Calculated properties

Within r2SCAN meta-GGA, Hf₃ZrO (space group R3, rhombohedral) is found to have a shear modulus of 79 GPa and a Young's modulus of 200 GPa. Within r2SCAN meta-GGA, Pd₅AuTe (space group P4/mmm, tetragonal) is found to have a volume of 17.2 Å³ per atom.